Calculated properties

| Compound | Symmetry | System | Functional | Result |
|---|---|---|---|---|
| ScHfCu | I4mm | - | r²SCAN | energy of formation -0.1 eV/atom |
| CaMnF6 | P312 | substitutional strontium impurity at the calcium site, site fraction 1/6 | vdW-DF | net spin moment of the cell 18 μB; largest spin moment on one atom 2.658 μB |